Calculated properties

Within PET-MAD-S 1.6 (machine-learned potential), Ti3Si5Ge (C2) is found to have an aggregate shear-wave velocity VS of 4.766 km/s and a θD from elastic constants of 646.1 K. Within HISS, a (0 0 1)-oriented surface of Mo4AlS8 (I-4m2) (4.8 Å slab) is found to have a maximum local spin moment of 0.220 Bohr magnetons. Within AM05, the point defect Sn_In in In4PAsSb2 (I-42m) (sublattice concentration 1/16) (remark: doubtful) is found to have a net μ_spin per cell of 0.213 Bohr magnetons and a maximum local spin moment of 0.029 Bohr magnetons. A (1 1 0)-oriented surface of MgMnAu2 (P4/mmm) (4.5 Å slab) was studied in GGA-PBEsol (remark: doubtful), where its density of states N(E) averaged over approximately EF ± 0.2 eV equals 0.505 states/eV per atom and its spin polarisation in the vicinity of the Fermi level equals -21.80 %.